{"formula": "Fe4Ni2PdPt", "sg": "Cmmm, orthorhombic", "case": "pressure: 10 GPa", "xc": "PBEsol", "bulk modulus B0 [GPa]": 262}
{"formula": "AgCu2Sn4", "sg": "R-3m", "xc": "PET-OMat-S (machine-learned potential)", "bulk modulus B0 [GPa]": 60}
{"formula": "GaBP2", "sg": "P-4m2", "case": "on the lattice of GaBAs2", "xc": "PBEsol", "bulk modulus B0 [GPa]": 61}
{"formula": "AuPSr", "sg": "P6_3/mmc, hexagonal", "xc": "PET-OMat-S (machine-learned potential)", "bulk modulus B0 [GPa]": 65}
{"formula": "Ca3AsClBr2", "sg": "P4/mmm", "xc": "LDA", "bulk modulus B0 [GPa]": 44}
{"formula": "Pd4AuCuSn4", "sg": "Pm", "xc": "r²SCAN", "bulk modulus B0 [GPa]": 118}
{"formula": "Al3CuGe2In3", "sg": "P-62m, hexagonal", "xc": "HSE06", "bulk modulus B0 [GPa]": 66}
{"formula": "PtSn2Sr", "sg": "Cmcm, orthorhombic", "xc": "PET-MAD-S 1.6 (machine-learned potential)", "bulk modulus B0 [GPa]": 62}
{"formula": "Y2Pt3PdGa2", "sg": "P3m1", "xc": "PBEsol", "bulk modulus B0 [GPa]": 139}
{"formula": "Be8Ta3Zr", "sg": "Fmmm, orthorhombic", "xc": "PBEsol", "bulk modulus B0 [GPa]": 163}
{"formula": "Rh5AgP", "sg": "P4/mmm", "xc": "PET-OMat-S (machine-learned potential)", "bulk modulus B0 [GPa]": 198}
{"formula": "BaTlO6I", "sg": "P312", "xc": "r²SCAN", "bulk modulus B0 [GPa]": 80}